compound & symmetry & case & theory & remark & result \\
\hline
tetragonal MgRu4FeGa2 & P4/mmm & - & PBEsol+DMFT & not the ground state & largest lasting moment of a d shell in the paramagnet 2.323 μB; largest instantaneous moment of a d shell 2.630 μB \\
tetragonal Fe13Co2Ni & P4/mmm & - & PBEsol+DMFT & - & largest lasting moment of a d shell in the paramagnet 2.101 μB; largest instantaneous moment of a d shell 2.507 μB \\
hexagonal Nb3VS6 & P6_322 & Mn incorporated on the vanadium sublattice, 1 out of 4 & PBEsol+DMFT & - & largest lasting moment of a d shell in the paramagnet 4.082 μB; largest instantaneous moment of a d shell 4.173 μB \\
hexagonal Ta3FeS6 & P6_322 & Ru incorporated on the Fe sublattice, 1 out of 4 & PBEsol+DMFT & - & largest lasting moment of a d shell in the paramagnet 0.515 μB; largest instantaneous moment of a d shell 1.575 μB \\
monoclinic ordered NbW2.5Mo2.5 & C2/m & - & PBEsol+DMFT & - & largest lasting moment of a d shell in the paramagnet 0.067 μB; largest instantaneous moment of a d shell 1.732 μB \\
monoclinic HfTiV3Mo2 & C2/m & - & PBEsol+DMFT & - & largest lasting moment of a d shell in the paramagnet 0.621 μB; largest instantaneous moment of a d shell 2.013 μB; mass enhancement of the quasiparticles 1.345 \\
orthorhombic Mn3B4 & Immm & (100) slab, 4.4 Å slab & PBEsol+DMFT & - & largest lasting moment of a d shell in the paramagnet 3.025 μB; largest instantaneous moment of a d shell 3.310 μB \\
rhombohedral V7Zn & R-3m & - & PBEsol+DMFT & - & largest lasting moment of a d shell in the paramagnet 0.329 μB; largest instantaneous moment of a d shell 1.940 μB \\
hexagonal Zr3NiCu2Al3 & P-62m & - & PBEsol+DMFT & - & largest lasting moment of a d shell in the paramagnet 0.022 μB; largest instantaneous moment of a d shell 1.000 μB; mass enhancement of the quasiparticles 1.015 \\
rhombohedral Ti2FeCoSb2 & R3m & (11-20) slab, 4.1 Å slab & PBEsol+DMFT & - & largest lasting moment of a d shell in the paramagnet 0.748 μB; largest instantaneous moment of a d shell 1.790 μB; mass enhancement of the quasiparticles 1.880 \\
rhombohedral MnBi2GeS6 & R3 & Cd incorporated on the Bi sublattice (site 1 of 2), 1 out of 6 & PBEsol+DMFT & not the ground state; doubtful: the result may owe much to the strain of another method's geometry & largest lasting moment of a d shell in the paramagnet 4.467 μB; largest instantaneous moment of a d shell 4.533 μB \\
rhombohedral NiCu3 & R-3m & - & PBEsol+DMFT & - & largest lasting moment of a d shell in the paramagnet 0.195 μB; largest instantaneous moment of a d shell 0.993 μB; mass enhancement of the quasiparticles 1.599 \\